First-principles data

compound	case	functional	remark	result
wurtzite Zn0.67Mg0.33O with Se on 4.17% of the anion sites	stress-free, one quasi-random Zn32Mg16O46Se2 cell, single domain	r2SCAN+rVV10	this method missed its lab check	piezoelectric coefficient d33 16.2 pm/V; piezoelectric coefficient d31 -7.3 pm/V; piezoelectric coefficient d15 -11.1 pm/V; effective d33,f of a film clamped by its substrate, along c 8.05 pm/V
polar orthorhombic (Pca21) HfO2 with Al on 6.25% of the cation sites and H on 3.12% of the anion sites	stress-free, one quasi-random Hf30Al2O62H2 cell, single domain, axis 1 the long one and 3 along the polarization as counted from fluorite	DFT (LDA)	not checked against measurements	piezoelectric coefficient d33 -3.4 pm/V; piezoelectric coefficient d31 -2.2 pm/V; piezoelectric coefficient d32 -2.0 pm/V; piezoelectric coefficient d15 -3.0 pm/V; piezoelectric coefficient d24 7.4 pm/V; effective d33,f of a film clamped by its substrate, along c -4.79 pm/V
ZnO (wurtzite), Na content 25% and In content 25% of cation sites	fully relaxed, single Zn24Na12In12O48 SQS, single domain	hybrid DFT (HSE06)	the same calculation in r2SCAN+rVV10 missed its lab check; uncertain, as one strain is very soft; functionals disagree widely	piezoelectric coefficient d33 38.7 pm/V
Pca2₁ Hf0.5Zr0.5O2 with 6.25% Li on cation sites, compensated by vacancies on 4.69% of O sites	σ = 0, Hf15Zr15Li2O61 SQS (one configuration), monodomain, direction 1 = longest axis, direction 3 = +P defined from the fluorite structure	DFT (r2SCAN)	not checked against measurements; the polar phase is strongly distorted; functionals disagree widely	piezoelectric coefficient d33 0.4 pm/V; effective d33,f of a film clamped by its substrate, along c 0.01 pm/V
wurtzite ZnS with Cd on 4.17% of the cation sites	stress-free, one quasi-random Zn46Cd2S48 cell, single domain	DFT (LDA)	not checked against measurements	piezoelectric coefficient d33 2.2 pm/V; piezoelectric coefficient d31 -1.4 pm/V; piezoelectric coefficient d15 -3.9 pm/V; effective d33,f of a film clamped by its substrate, along c 1.29 pm/V
wurtzite ZnO with germanium substituted on 2.08% of cation sites and a compensating cation-vacancy concentration of 2.08% of cation sites	fully relaxed, single Zn46GeO48 SQS, single domain	DFT (r2SCAN)	the same calculation in r2SCAN+rVV10 missed its lab check	piezoelectric coefficient d33 12.1 pm/V; piezoelectric coefficient d31 -6.0 pm/V; piezoelectric coefficient d15 -13.2 pm/V; effective d33,f of a film clamped by its substrate, along c 6.02 pm/V
Pca2₁ ZrO2 with 18.8% Tb on cation sites, compensated by vacancies on 4.69% of O sites	σ = 0, Zr26Tb6O61 SQS (one configuration), monodomain, direction 1 = longest axis, direction 3 = +P defined from the fluorite structure	DFT-PBEsol	not checked against measurements; the polar phase is strongly distorted; a more distorted form of the stress-free polar phase is lower	piezoelectric coefficient d33 -1.0 pm/V; piezoelectric coefficient d31 3.5 pm/V; piezoelectric coefficient d32 -1.4 pm/V; piezoelectric coefficient d15 4.8 pm/V; piezoelectric coefficient d24 14.2 pm/V; effective d33,f of a film clamped by its substrate, along c -0.56 pm/V